Simulation summary

## cubic AgTa3 (space group Pm-3n)
GGA-PBEsol results
density of states within about 0.2 eV of the Fermi level: 1.488 states/eV per atom

## L12 MnNi3, (001) plane strained biaxially by +1.6%
rSCAN results
density of states within about 0.2 eV of the Fermi level: 0.512 states/eV per atom
mean Fermi velocity: 4.528 10⁵ m/s
spin polarisation near the Fermi level: -30.96 %
largest spin moment on one atom: 3.634 μB
experiment: unstrained MnNi3 (Pm-3m): ordered moment = 3.18 μB (powder, for Mn, ordered, W = 0.905, neutron diffraction)

## Ta2V2CN3 (space group P3m1)
HSE results
density of states within about 0.2 eV of the Fermi level: 0.287 states/eV per atom

## Ti2TaMoC4 (space group P2/m)
GGA-PBEsol results
density of states within about 0.2 eV of the Fermi level: 0.361 states/eV per atom
shear modulus (Hill average): 215.4 GPa
Young's modulus (Hill average): 524.4 GPa
Poisson's ratio (Hill average): 0.217
longitudinal speed of sound in a polycrystal: 8.344 km/s
transverse speed of sound in a polycrystal: 5.016 km/s

## Ti6BSb2 (space group P-62m)
LDA results
density of states within about 0.2 eV of the Fermi level: 0.483 states/eV per atom

## cubic Ag3Ni (space group Pm-3m)
LDA results
remark: doubtful
density of states within about 0.2 eV of the Fermi level: 0.483 states/eV per atom
mean Fermi velocity: 5.232 10⁵ m/s

## V2CGe (space group C2/m)
GGA-PBEsol results
density of states within about 0.2 eV of the Fermi level: 0.860 states/eV per atom
mean Fermi velocity: 3.192 10⁵ m/s
Drude plasma energy (mean over directions): 5.170 eV
resistivity times mean free path, ρλ (mean over directions): 7.578 10⁻¹⁶ Ω m²
energy relative to the P63/mmc structure: 85.21 meV/atom

## tetragonal Mg2Pd3Y (space group P4/mmm)
OFR2 results
density of states within about 0.2 eV of the Fermi level: 0.469 states/eV per atom

## LaYRu2Co2B4 (space group C222), +0.75% uniaxial strain along [100]
r2SCAN+SOC results
density of states within about 0.2 eV of the Fermi level: 0.243 states/eV per atom
energy relative to the unstrained cell: 0.726 meV/atom
uniaxial stress, positive in tension: 2.242 GPa

## MnAsS4 (space group C2/m)
LDA results
density of states within about 0.2 eV of the Fermi level: 0.189 states/eV per atom
spin polarisation near the Fermi level: -25.20 %
shear modulus (Hill average): 29.63 GPa
Young's modulus (Hill average): 73.78 GPa
largest spin moment on one atom: 2.538 μB
Poisson's ratio (Hill average): 0.245

## Hf2AlSi2 (space group Immm), +1.6% biaxial strain in the (010) plane, other dimensions held
HSE results
density of states within about 0.2 eV of the Fermi level: 0.345 states/eV per atom
energy relative to the unstrained cell: 9.548 meV/atom
mean in-plane stress, positive in tension: 5.501 GPa

## Rh2PtIn (space group I4/mmm)
SG4 results
density of states within about 0.2 eV of the Fermi level: 1.301 states/eV per atom
mean Fermi velocity: 2.152 10⁵ m/s

## monoclinic CCa2Ge2Os2 (space group C2/m), shear strain of +3.6% between the [010] and [001] directions
GGA-PBEsol results
density of states within about 0.2 eV of the Fermi level: 0.346 states/eV per atom
energy relative to the unstrained cell: 4.043 meV/atom
shear stress: 2.024 GPa

## monoclinic ordered Ga0.25In0.75As (space group P2/m), pressure: 3 GPa
r²SCAN results
density of states within about 0.2 eV of the Fermi level: 0.340 states/eV per atom

## hexagonal CuNiSb2Sr2 (space group P-6m2), (0001) plane strained biaxially by +2.4%, remaining dimensions unchanged
r2SCAN+rVV10 results
density of states within about 0.2 eV of the Fermi level: 0.650 states/eV per atom
energy relative to the unstrained cell: 15.65 meV/atom
mean in-plane stress, positive in tension: 3.807 GPa

## trigonal CNSi2Zr4 (space group P-3m1), (0001) plane strained biaxially by -2.25%, remaining dimensions unchanged
HSE results
density of states within about 0.2 eV of the Fermi level: 0.272 states/eV per atom
energy relative to the unstrained cell: 19.54 meV/atom
mean in-plane stress, positive in tension: -9.340 GPa

## Sr3MgN (space group Pm-3m)
HSE12+SOC results
density of states within about 0.2 eV of the Fermi level: 0.563 states/eV per atom

## Hf3ZrCN3 (space group Pmmm)
MS0 results
density of states within about 0.2 eV of the Fermi level: 0.286 states/eV per atom

## orthorhombic CSi4Sn (space group Imm2), pressure: 12 GPa
r2SCAN+SOC results
density of states within about 0.2 eV of the Fermi level: 0.206 states/eV per atom

## SrMg2Sn2 (space group I4/mmm), +1.2% uniaxial strain along [110]
vdW-DF-cx results
density of states within about 0.2 eV of the Fermi level: 0.377 states/eV per atom
energy relative to the unstrained cell: 0.591 meV/atom
uniaxial stress, positive in tension: 0.544 GPa

## cubic CoGaNi2 (space group F-43m)
r²SCAN results
density of states within about 0.2 eV of the Fermi level: 0.830 states/eV per atom
mean Fermi velocity: 3.589 10⁵ m/s
spin polarisation near the Fermi level: -56.65 %
largest spin moment on one atom: 1.755 μB

## Ru2CuNi (space group Pmm2), on the lattice of Ru2PtNi
r²SCAN results
density of states within about 0.2 eV of the Fermi level: 0.979 states/eV per atom
mean Fermi velocity: 3.334 10⁵ m/s
Drude plasma energy (mean over directions): 5.292 eV
resistivity times mean free path, ρλ (mean over directions): 7.128 10⁻¹⁶ Ω m²

## cubic Co2NbTi (space group Fm-3m)
HSE03 results
density of states within about 0.2 eV of the Fermi level: 0.650 states/eV per atom
spin polarisation near the Fermi level: 73.36 %
shear modulus (Hill average): 83.55 GPa
Young's modulus (Hill average): 214.6 GPa
elastic constant C11: 253.4 GPa
elastic constant C12: 122.0 GPa

## BaY2Si6 (space group R-3m)
PBEsol+SOC results
remark: doubtful
density of states within about 0.2 eV of the Fermi level: 0.519 states/eV per atom